Computed values

Formula & Case & Theory & Remark & Result \\
\hline
gas-phase proton-transfer reaction TiI4 + PH3 → Ti(PH2)I3 + HI & - & PBE0-D3(BJ)//ωB97X-D3(BJ) & the same calculation in ωB97M-V missed its lab check on transition metals' reaction enthalpies & H(products) − H(reactants) at 298 K 109.1 kJ/mol \\
gas-phase abstraction Co(Me-amd)2 + OH → Co(CH3NC(CH2)NCH3)(Me-amd) + H2O & Me-amd: N,N'-dimethylacetamidinate & r2SCAN-D4//ωB97X-D3(BJ) & the same calculation in ωB97M-V missed its lab check on transition metals' reaction enthalpies; a ground state's spin is unsure & H(products) − H(reactants) at 298 K -91.7 kJ/mol \\
gas-phase formation of Hf(SiCl$_3$)Cl$_3$ and SiCl$_4$ from HfCl$_4$ and Si$_2$Cl$_6$ by silylation & - & PBE0-D3(BJ)//ωB97X-D3(BJ) & not checked against measurements; an atom bridges the metal and another atom in the product & H(products) − H(reactants) at 298 K 105.4 kJ/mol \\
vapor-phase ligand metathesis of WBr5 with SiH2Cl2 giving WHBr4 and SiHBrCl2 & - & PBE0-D3(BJ)//ωB97X-D3(BJ) & not checked against measurements; strong spin-orbit coupling is left out & H(products) − H(reactants) at 298 K -11.0 kJ/mol \\
gas-phase reaction SiF$_3$I + HI → SiF$_2$I$_2$ + HF & - & PBE0-D3(BJ)//ωB97X-D3(BJ) & - & H(products) − H(reactants) at 298 K 65.0 kJ/mol \\
gas-phase reaction InCl$_3$ + CH$_3$SH → In(CH$_3$S)Cl$_2$ + HCl & - & r2SCAN-D4//ωB97X-D3(BJ) & - & H(products) − H(reactants) at 298 K 16.2 kJ/mol \\
gas-phase oxidative addition Rh(C2H4)Cp + H2S → RhH(C2H4)Cp(SH) & - & PBE0-D3(BJ)//ωB97X-D3(BJ) & the same calculation in ωB97M-V missed its lab check on transition metals' reaction enthalpies & H(products) − H(reactants) at 298 K -122.6 kJ/mol \\
the gas-phase oxidative addition Ru(CO)4 + H2S → RuH(SH)(CO)4 & - & PBE0-D3(BJ)//ωB97X-D3(BJ) & the same calculation in ωB97M-V missed its lab check on transition metals' reaction enthalpies & H(products) − H(reactants) at 298 K -112.3 kJ/mol \\
formation of Hf(SiF$_3$)F$_3$ from HfF$_4$ and SiF$_2$ via gas-phase insertion & - & CCSD(T)//ωB97X-D3(BJ) & the same calculation in ωB97M-V missed its lab check on transition metals' reaction enthalpies; a species has a lower isomer & H(products) − H(reactants) at 298 K -57.8 kJ/mol \\
gas-phase abstraction Cu(CH3NC(CH3)NCH3) + OH → Cu(CH$_3$NC(CH$_2$)NCH$_3$) + H$_2$O & Me-amd: N,N'-dimethylacetamidinate & ωB97M-V//ωB97X-D3(BJ) & this method missed its lab check on transition metals' reaction enthalpies & H(products) − H(reactants) at 298 K -85.0 kJ/mol; ΔG$_{rxn}$ (100 °C, 1 bar) -85.2 kJ/mol; ΔG$_{rxn}$ (200 °C, 1 bar) -85.6 kJ/mol; ΔG$_{rxn}$ (300 °C, 1 bar) -86.2 kJ/mol; ΔG$_{rxn}$ (400 °C, 1 bar) -86.8 kJ/mol \\
the gas-phase oxidative addition Ni(PF3)3 + CH4 → NiH(CH3)(PF3)3 & - & r2SCAN-D4//ωB97X-D3(BJ) & the same calculation in ωB97M-V missed its lab check on transition metals' reaction enthalpies; a species has a lower, rearranged form & H(products) − H(reactants) at 298 K 51.3 kJ/mol \\
gas-phase reaction SiHClF$_2$ + HF → SiHF$_3$ + HCl & - & r2SCAN-D4//ωB97X-D3(BJ) & - & H(products) − H(reactants) at 298 K -57.8 kJ/mol \\
Sb(N(CH$_3$)$_2$)2(SiH$_3$) + SiH$_3$N(CH$_3$)$_2$ product channel of the gas-phase Sb(N(CH$_3$)$_2$)3 + Si$_2$H$_6$ reaction & - & r2SCAN-D4//ωB97X-D3(BJ) & not checked against measurements & H(products) − H(reactants) at 298 K -39.4 kJ/mol \\
gas-phase reaction Mo(CO)5 + Si(NH2)4 → MoH(NHSi(NH2)3)(CO)5 & second reactant: a molecular model of an amino group; surface modeled: silicon nitride & PW6B95-D3(BJ)//ωB97X-D3(BJ) & not checked against measurements; the pair has a much lower bound form, so the molecule may stay on the site instead; the path may end in a higher isomer of the product & H(products) − H(reactants) at 298 K 43.1 kJ/mol \\
the gas-phase ligand exchange WCl5 + Ga(CH3)3 → W(CH3)Cl4 + Ga(CH3)2Cl & - & CCSD(T)//ωB97X-D3(BJ) & not checked against measurements; strong spin-orbit coupling is left out & H(products) − H(reactants) at 298 K -58.2 kJ/mol \\
the gas-phase protolysis YCp3 + HCOOH → Y(HCOO)Cp2 + CpH & - & PBE0-D3(BJ)//ωB97X-D3(BJ) & the same calculation in ωB97M-V missed its lab check on transition metals' reaction enthalpies & H(products) − H(reactants) at 298 K -73.5 kJ/mol \\
gas-phase oxidative addition Rh(EtCp) + CH3OH → RhH(CH3O)(EtCp) & - & PW6B95-D3(BJ)//ωB97X-D3(BJ) & the same calculation in ωB97M-V missed its lab check on transition metals' reaction enthalpies & H(products) − H(reactants) at 298 K -106.7 kJ/mol \\
gas-phase reaction GeH$_2$Cl$_2$ + H$_2$ → GeH$_3$Cl + HCl & - & PBE0-D3(BJ)//ωB97X-D3(BJ) & - & H(products) − H(reactants) at 298 K 56.9 kJ/mol \\
gas-phase reaction Ru(cyclo[CHCHCHCHN])(EtCp) + Si(O)(OSiH3)3 → Ru(cyclo[C(CHCH3)CHCHCHCH])(cyclo[CHCHCHCHN]) + Si(OH)(OSiH3)3 & second reactant: a molecular model of a non-bridging oxygen, which is an Si-O radical; surface modeled: silica & r2SCAN-D4//ωB97X-D3(BJ) & not checked against measurements & H(products) − H(reactants) at 298 K -137.5 kJ/mol \\
gas-phase reaction CH2CCHNH2 → CH2CCH + NH2 & - & ωB97M-V//PBE0-D3(BJ) & not checked against measurements & 298 K enthalpy of reaction 328.5 kJ/mol \\
vapor-phase exchange reaction of VOCl$_3$ with SiH$_3$N(CH$_3$)$_2$ yielding VO(N(CH$_3$)$_2$)Cl$_2$ + SiH$_3$Cl & - & PW6B95-D3(BJ)//ωB97X-D3(BJ) & not checked against measurements & H(products) − H(reactants) at 298 K -60.2 kJ/mol \\
gas-phase ligand transfer AlHCl$_2$ + AlH$_3$ → AlH$_2$Cl + AlH$_2$Cl & - & CCSD(T)//ωB97X-D3(BJ) & not checked against measurements & H(products) − H(reactants) at 298 K -6.0 kJ/mol \\
gas-phase OA reaction Ir(hfac)(CO)$_2$ + Si$_2$H$_6$ ⟶ Ir(SiH$_3$)$_2$(hfac)(CO)$_2$ & hfac: hexafluoroacetylacetonate & PBE0-D3(BJ)//ωB97X-D3(BJ) & the same calculation in ωB97M-V missed its lab check on transition metals' reaction enthalpies & H(products) − H(reactants) at 298 K -67.7 kJ/mol \\
abstraction reaction SnCl$_2$ + SiCl$_3$ → SnCl + SiCl$_4$ in the gas phase & - & CCSD(T)//ωB97X-D3(BJ) & - & H(products) − H(reactants) at 298 K -60.4 kJ/mol \\